Simulation summary

## beta-Ag2Te (P21/c), +1.5% biaxial strain in the (001) plane, other dimensions held
SevenNet-l3i5 (machine-learned potential) results
elastic strain energy: 3.843 meV per atom
direction-averaged in-plane stress σip (positive for tension): 1.659 GPa

## In2GaAlSe6 (R3), -0.5% uniaxial strain along [11-20]
PBE results
elastic strain energy: 0.128 meV per atom
longitudinal stress in uniaxial tension (+) or compression (−): -0.323 GPa

## HfSe2, sheet, +1.6% uniaxial strain in its plane, at right angles to a shortest lattice vector
LDA results
elastic strain energy: 2.134 meV per atom
in-plane uniaxial stress (+ tensile, − compressive): 1.137 N/m

## In2GaBAs4 (I-4), +2% biaxial strain in the (100) plane
PBEsol results
elastic strain energy: 5.884 meV per atom
direction-averaged in-plane stress σip (positive for tension): 2.155 GPa